First-principles data

Compound & Symmetry & Case & Method & out-of-plane strain ε⊥ for the (0001) orientation [%] \\
\hline
trigonal Al1 As3 Ga2 In3 P3 & P31m & +0.5% isotropic strain within the (0001) plane & PBE & -0.225 \\
VSnS4 & P3m1 & -0.75% biaxial strain in the (0001) plane & PBE+D3(BJ) & 0.471 \\
rhombohedral Mn1 Ni6 O8 & R-3m & +1% isotropic strain within the (0001) plane & PBE & -1.041 \\
rhombohedral Al1 Ni2 O6 Sb1 & R3 & +2% isotropic strain within the (0001) plane & PBE & -1.677 \\